{"compound": "BaIrGeO6", "space_group": "P312, #149", "method": "GGA-PBEsol", "remark": "not the ground state; doubtful", "formation energy [eV/atom]": -1.61}
{"compound": "W4Nb3Mo", "space_group": "Cm, #8", "system": "-0.75% isotropic strain within the (001) plane", "method": "GGA-PBEsol", "density of states within about 0.2 eV of the Fermi level [states/eV per atom]": 0.465, "energy relative to the unstrained cell [meV/atom]": 2.351, "mean in-plane stress, positive in tension [GPa]": -3.019}
{"compound": "VWN", "space_group": "P31m, #157", "method": "MACE-MPA-0 (machine-learned potential)", "volume [Å³/atom]": 11.5}
{"compound": "Bi4Se3O4", "space_group": "Amm2, #38", "system": "-2.4% isotropic strain within the (010) plane", "method": "SevenNet-0 (machine-learned potential)", "energy relative to the unstrained cell [meV/atom]": 7.322, "mean in-plane stress, positive in tension [GPa]": -2.463}
{"compound": "SrTiF5", "space_group": "C2/c, #15", "system": "at 1.5 gigapascals", "method": "r²SCAN", "remark": "without LO-TO splitting", "highest zone-center phonon frequency [cm-1]": 591}
{"compound": "In3AlP3Bi", "space_group": "R3m, #160", "method": "HSE", "computed smallest direct gap [eV]": 0.574}
{"compound": "Na2PbCdCl6", "space_group": "R3, #146", "system": "+1% axial strain in the [1-100] direction", "method": "OFR2", "computed smallest direct gap [eV]": 3.802}
{"compound": "Cu6MgAl", "space_group": "Fm-3m, #225", "method": "HSE", "bulk modulus [GPa]": 110}